We ran rev-vdW-DF2 on Pt2Zr2Se5Te3 in Pm (uniaxial strain ε = +1.6% along [100]) and found that its density of states within about 0.4 eV of the Fermi level is 0.289 states/eV per atom, its energy relative to the unstrained cell is 1.453 meV/atom and its uniaxial stress, positive in tension is 1.175 GPa.
When C8H16N2O8S2 in P-1 (at 6 GPa) is calculated with HSE06+D3(BJ), the calculated smallest direct gap is 4.347 eV.
When Mn4V3Ti in C2/m is calculated with PET-OMat-S (machine-learned potential), the transverse speed of sound in a polycrystal is 3.658 km/s and the elastic Debye temperature is 528.7 K.
We ran BLYP on Na2SrO2 in P-3m1 and found that its elastic constant C33 is 90.22 GPa, its elastic constant C44 is 46.08 GPa, its Poisson's ratio (Hill average) is 0.223, its longitudinal speed of sound in a polycrystal is 5.790 km/s, its transverse speed of sound in a polycrystal is 3.457 km/s and its elastic Debye temperature is 450.7 K.